DFT results

## TaMoS2Se2 (P3m1, #156), P dopant on a Se site (site 1 of 4), substituted fraction x = 1/12
PET-MAD-S 1.6 (machine-learned potential) results
remark: doubtful: it includes the strain energy of another functional's geometry
substitution energy E_sub: 0.89 eV